Calculated properties

DFT-LDA gives the Ga2NP (0 1 0) surface [Cm, monoclinic] (8.8 Å film) an electron affinity (EA) of 4.6 eV. r2SCAN meta-GGA predicts that the (110) surface of Ti2Fe [I4/mmm] (12.5 Å film) has a work function φ of 4.2 eV.